Computed values

non-crystalline HfF4, reaction Hf* + 4 F* + CH4(g) → Hf vacancy + HfF3(CH3)(g) + HF(g) at a top Hf atom (originally bonded to 6 F), simulation cell with a 1.39 nm² cross-section parallel to the surface
functional: rev-vdW-DF2//r2SCAN+rVV10
remark: r2SCAN+rVV10 missed its lab check on which materials etch; one site of one small amorphous model
overall reaction energy per atom removed: 4.43 eV

F-covered monoclinic HfO2(-111), 18.3 F atoms/nm², reaction Hf* + 4 F* + 3 C2H6(g) → Hf vacancy + HfF(C2H5)3(g) + 3 HF(g) at a top Hf atom (originally bonded to already come out onto the surface, 6.3 Å from its site, and has 6 F), on a reconstructed surface, cell area 1.31 nm²
functional: rev-vdW-DF2//r2SCAN+rVV10
remark: r2SCAN+rVV10 missed its lab check on which materials etch; the surface has many rebuilt forms, and lower ones may exist; the surface is metastable, as it has a lower form
overall reaction energy per atom removed: 9.53 eV

ZnO bulk phase (P63mc), etch reaction ZnO(s) + 2 HCl(g) + 2 PMe3(g) → ZnCl2(PMe3)2(g) + H2O(g)
functional: HSE06-D3(BJ)//r2SCAN+rVV10
remark: only r2SCAN+rVV10 has a lab check's verdict
overall reaction energy per atom removed: -2.20 eV

(10-14) MgCl2, reaction Mg* + 2 Cl* + HCOOH(g) → Mg vacancy + MgCl(HCOO)(g) + HCl(g) at a top Mg atom (originally bonded to 5 Cl), simulation cell with a 1.56 nm² cross-section parallel to the surface
functional: HSE06-D3(BJ)//r2SCAN+rVV10
remark: r2SCAN+rVV10 missed its lab check on which materials etch
overall reaction energy per atom removed: 3.29 eV

amorphous HfO2 with 6.7 F per nm², reaction Hf* + 4 F* + 4 H2(g) → Hf vacancy + HfH4(g) + 4 HF(g) at a top Hf atom (originally bonded to 5 F and 1 O), 1.19 nm² cell
functional: RPBE//r2SCAN+rVV10
remark: r2SCAN+rVV10 missed its lab check on which materials etch; one patch of a glass that a learned potential made; the surface is metastable, as it has a lower form
overall reaction energy per atom removed: 10.45 eV

(11-20)-oriented α-AlF3, reaction Al* + 3 F* + NH3(g) → Al vacancy + AlF3(NH3)(g) at a top Al atom (originally bonded to 5 F), simulation cell with a 1.39 nm² cross-section parallel to the surface
functional: RPBE//r2SCAN+rVV10
remark: not checked against measurements
overall reaction energy per atom removed: 0.74 eV

HfF4(100) plus one HfF4 unit, reaction Hf* + 4 F* + 2 NH3(g) → HfF4(NH3)2(g) at the added Hf atom (originally bonded to 6 F), simulation cell with a 1.52 nm² cross-section parallel to the surface
functional: ωB97M-V//r2SCAN+rVV10
remark: not checked against measurements
overall reaction energy per atom removed: 0.14 eV

InF3 bulk phase (R-3c), etch reaction InF3(s) + H(Me2amd)(g) → InF2(Me2amd)(g) + HF(g) (Me2amd = N,N'-dimethylacetamidinate)
functional: ωB97M-V//r2SCAN+rVV10
remark: only r2SCAN+rVV10 has a lab check's verdict
overall reaction energy per atom removed: 2.74 eV

δ-ZnCl2(100), reaction Zn* + 2 Cl* + 2 CO(g) → Zn vacancy + ZnCl2(CO)2(g) at a top Zn atom (originally bonded to 4 Cl), 1.82 nm² cell
functional: rev-vdW-DF2//r2SCAN+rVV10
remark: not checked against measurements
overall reaction energy per atom removed: 1.90 eV

GaF3 bulk phase (R-3c), etch reaction GaF3(s) + 2 CH4(g) → GaF(CH3)2(g) + 2 HF(g)
functional: ωB97M-V//r2SCAN+rVV10
remark: only r2SCAN+rVV10 has a lab check's verdict
overall reaction energy per atom removed: 4.24 eV

fluorinated bixbyite In2O3(111), with 3.4 F per nm², reaction In* + 3 F* + CH4(g) → In vacancy + InF2(CH3)(g) + HF(g) at a top In atom (originally bonded to 3 O and 3 F), 1.78 nm² cell
functional: r2SCAN+rVV10
remark: this method missed its lab check on which materials etch
overall reaction energy per atom removed: 7.07 eV

β-ZrF4(-111) slab, reaction Zr* + 4 F* + Zn(C2H5)2(g) → Zr vacancy + ZrF3(C2H5)(g) + ZnF(C2H5)(g) at a top Zr atom (originally bonded to 6 F), simulation cell with a 1.80 nm² cross-section parallel to the surface
functional: rev-vdW-DF2//r2SCAN+rVV10
remark: r2SCAN+rVV10 missed its lab check on which materials etch
overall reaction energy per atom removed: 3.14 eV